Computed values

Within Boltzmann equation in r2SCAN+rVV10, with Zn's mass set to 24.3, Zn3Se2S (space group Cc) (temperature: 300, grain: 20, mass of: Zn, mass: 24.3) is found to have a r2SCAN BTE 4ph share of heat-carrying phonon scattering at T = 300 K with mass substitution on one element of 11.2 %, a phonon mean free path at 50% cumulative lattice thermal conductivity at 300 K (BTE, r2SCAN, one element's mass changed) of 234.9 nm, a lattice thermal conductivity along the a axis at 300 K from the Boltzmann transport equation in r2SCAN with the atomic mass of one element changed of 18.63 W/m-K, a b-axis lattice thermal conductivity at 300 K (BTE, r2SCAN) with the atomic mass of one element changed of 16.85 W/m-K, a κph ∥ c (300 K, phonon BTE, DFT-r2SCAN, modified mass for one element) of 19.52 W/m-K and an orientationally averaged lattice thermal conductivity κ_lat with boundary scattering in 20 nm grains and the mass of one element changed (r²SCAN-BTE, T = 300 K) of 3.35 W/m-K.